- m-HfO2 (111) slab in vacuum (P21/c, 8 cation layers), clean surface: one-shot HSE06 on r²SCAN+rVV10 orbitals and geometries (remark: not checked against measurements; the k-mesh can miss a band edge) ionisation energy I (mean of top and bottom faces) 7.93 eV, average electron affinity (EA) of the top and bottom surfaces 2.30 eV, calculated band gap (counting any surface states) 5.63 eV